| formula | symmetry | method | result |
|---|---|---|---|
| tetragonal Nb₄CoAs | P4/mcc | DFT (r2SCAN) | formation energy from the elements -0.31 eV atom⁻¹ |
| monoclinic NaAgVBr₆ | C2 | r2SCAN+U+rVV10 | calculated VBM–CBM gap 0.17 eV |
| monoclinic La₈As₃P₄ | C2/m | r2SCAN+rVV10 | average Bader volume per La atom 25.2 Å³; average Bader volume per As atom 35.5 Å³; average Bader volume per P atom 33.3 Å³ |
| La2PdSn2 | C2/m | DFT (r2SCAN) | interband contribution to ε2 at 0.5 eV 32; interband contribution to ε2 at 0.75 eV 26; interband contribution to ε2 at 1 eV 20; interband contribution to ε2 at 1.25 eV 22; interband contribution to ε2 at 1.5 eV 18; interband contribution to ε2 at 2 eV 15 |
| triclinic C₁₅H₁₂MoN₂O₆ | P-1 | r2SCAN+rVV10 | effective hole mass along a direction tilted 7° from the normal to the a–b plane 0.78 m_e; effective mass of holes in a direction inclined at 7° to [110] 2.9 m_e; effective mass of holes in a direction inclined at 4° to [1−10] 14 m_e |
| Ag2MgSnTe4 | I-4 | r2SCAN+rVV10 | cell volume per atom 33.0 Å³/atom |
| tetragonal TiTa₃ | P4/mmm | DFT (r2SCAN) | CIELAB lightness 69; a* value 16; CIELAB b* -1; C*ab 16 |
| Ca3In5Br12 | P-62m | r2SCAN+rVV10 | Bader partial charge averaged over Ca sites 1.55 e; Bader partial charge averaged over In sites 0.82 e; Bader partial charge averaged over Br sites -0.73 e |